Within hybrid DFT (HSE06), the Al-N pair (AlGe–NO) in rutile germanium dioxide (remark: Al_Ge–N_O(+3) has rearranged away from the named sites) is found to have a (+3/-1) defect level above the top of the valence band of 1.14 eV and a (+3/-1) defect level below the bottom of the conduction band of 2.60 eV.